First-principles data

Within r2SCAN+rVV10, ordered Ta0.5Nb0.5PO5 (P4mm, No. 99) (remark: doubtful: it includes the strain energy of another functional's geometry) is found to have an E_mix (ref. NbPO5 and TaPO5, both P4/nmm) of 0.611 meV/atom.